DFT results

DFT (PBE) gives Au₂HgTl₂Bi (No. 42) a calculated density of 13.00 g/cm3, an E_hull (compound itself excluded from the hull) of 31 meV/atom, a cohesive energy of the solid of 2.15 eV per atom and a total DOS at the Fermi energy of 0.46 per eV per atom.